Task: estimate the HSE06 on r2SCAN geometries result for an O atom (bonded to 2 In, 1 Ga and 1 Zn at 1.80 to 2.37 Å) in non-crystalline InGaZnO4 (defect-free, quenched sample 7) (remark: such values missed their lab check; a learned potential made the glass; the sign means little, as η is near 1).
Answer: ¹⁷O NMR quadrupolar coupling parameter C_Q -3.60 MHz

Q: What does r²SCAN give for an O atom (bonded to 4 In at 2.10 to 2.18 Å) in In-Ga-Zn oxide (amorphous, 2:2:1 metal atomic ratio) (defect-free, quenched sample 5) (remark: such values missed their lab check; a learned potential made the glass)?
A: The ¹⁷O NMR quadrupolar coupling parameter C_Q is 3.46 MHz and the EFG asymmetry parameter η is 0.70.